DFT results

Crystal & Symmetry & System & Functional & Computed minimum vertical band gap [eV] & expt. \\
\hline
zinc blende SiC & - & ε_[001] = +1%, uniaxial & GW (G₀W₀@LDA) & 5.692 & unstrained SiC (3C, F-43m): smallest direct gap = 6.0 eV (298 K) \\
In6GaAlN8 & Pm & at 6 GPa & HSE06@PBE & 1.066 & - \\
orthorhombic InSc$_2$N$_3$ & Cmc2$_1$ & keeping the InGa$_2$N$_3$ lattice & DFT (LDA) & 3.520 & - \\
monoclinic Y$_2$HfSiO$_7$ & Cm & +1% strain along the [001] axis, no transverse cell relaxation & PBE0@PBE & 7.333 & - \\
cubic Cs$_4$ZnCl$_6$ & Im$\bar{3}$m & ε_[001] = +3%, uniaxial & HSE06@PBE & 5.328 & - \\
GeSe & - & two-dimensional crystal, biaxial in-plane strain ε = +1.5% & DFT-PBE & 1.257 & - \\
hexagonal InGaO3 & P63/mmc & - & GW (G₀W₀@PBE) & 3.438 & InGaO3 (β-Ga2O3 type, C2/m): band gap = 3.3 eV (approximate) \\
ZrSnHf2Si2O12 & C2 & -3% uniaxial strain along [010] & DFT (LDA) & 3.883 & - \\
rhombohedral NaLiTaNbO$_6$ & R3 & ε_[1$\bar{1}$00] = -0.5%, uniaxial & PBE0@PBE & 5.813 & - \\
LaOBiS$_2$ & - & two-dimensional crystal, biaxial in-plane strain ε = +3% & HSE06@PBE & 1.413 & - \\
orthorhombic Y$_2$Se$_3$ & Pnma & (001)-plane biaxial strain: +2% & HSE06@PBE & 1.222 & - \\
Sn3GeO4 & Cm & at 3 GPa & HSE06@PBE & 2.304 & - \\